Crystal & Space group & Case & Method & Result \\
\hline
Mn2FeNi3 & Pmmm & -1% uniaxial strain along [100] & vdW-DF-cx & magnetic moment 1.01 μB per atom \\
Al$_{2}$ScLaO$_{6}$ & #155 & - & GGA-PBE & electron effective mass 2.13 mₑ \\